A surface Mo atom (bonded to 10 Mo, and to Cl and Mo of the adsorbate; level with the adsorbate-free surface's top heavy atom; one of 2 alike) beside intact adsorbed MoCl5 on Mo(110) (clean surface) (0.89 nm⁻² coverage) was studied in r2SCAN ΔSCF on r2SCAN+rVV10 geometries (remark: its lab check passed, but had no case like this; may be in another magnetic state; at best metastable, as a reacted form is lower), where its E_B(Mo 3d5/2) (E_F = 0, calibrated to one experimental line) equals 227.64 eV, its molybdenum 3d5/2 core-electron binding energy shift (ΔCEBE) from the same level in the substrate equals -0.26 eV, its initial-state term of ΔE_B(Mo 3d5/2) relative to the substrate line equals -0.22 eV and its final-state component of the Mo 3d5/2 CLS (referenced to the substrate line) equals -0.04 eV.